Task: estimate the ωB97M-V//ωB97X-D3(BJ) result for the reaction Rh(C2H4)(CO)(g) + e⁻ → Rh(C2H4)⁺(g) + CO(g) + 2e⁻ (remark: not checked against measurements).
Answer: thermochemical threshold at 0 K 8.56 eV

Q: What does PBE0-D3(BJ)//ωB97X-D3(BJ) give for the gas-phase dipolar dissociation e⁻ + Ir(NH3) → NH3⁺ + Ir⁻ + e⁻ (remark: not checked against measurements)?
A: The thermochemical threshold at 0 K is 9.55 eV.

Task: estimate the r²SCAN-D4//ωB97X-D3(BJ) result for the electron-impact fragmentation of FeF(CO)3 gas into the anion FeF(CO)2⁻ and the cation CO⁺ (remark: not checked against measurements; a ground state's spin is unsure).
Answer: thermochemical threshold at 0 K 12.63 eV

Task: estimate the ωB97M-V//ωB97X-D3(BJ) result for the CH2C + N⁺ + 2e⁻ channel in the electron ionization of gas-phase CH2CN (parent molecule: cyanomethyl radical) (remark: not checked against measurements).
Answer: thermochemical threshold at 0 K 20.90 eV

Task: estimate the PBE0-D3(BJ)//ωB97X-D3(BJ) result for the gas-phase dissociative electron attachment e⁻ + SnMe2(tBu) → SnMe(tBu)⁻ + CH3 (remark: not checked against measurements).
Answer: thermochemical threshold at 0 K 0.81 eV

Task: estimate the CCSD(T)//ωB97X-D3(BJ) result for CF3CH2⁻ formation by electron attachment to gas-phase CH3CF3 with loss of a neutral hydrogen atom (parent molecule: 1,1,1-trifluoroethane) (remark: not checked against measurements).
Answer: thermochemical threshold at 0 K 3.08 eV

Task: estimate the CCSD(T)//ωB97X-D3(BJ) result for the gas-phase ion-pair dissociation e⁻ + CrO2I2 → CrO2I⁻ + I⁺ + e⁻ (remark: not checked against measurements; some of this molecule's thresholds have a large triples correction; includes a large, rough spin-orbit shift).
Answer: thermochemical threshold at 0 K 8.92 eV

Q: What does PBE0-D3(BJ)//ωB97X-D3(BJ) give for the gas-phase dissociative ionization e⁻ + SiMe3(StBu) → SiMe3⁺ + StBu + 2 e⁻ (remark: not checked against measurements)?
A: The thermochemical threshold at 0 K is 9.96 eV.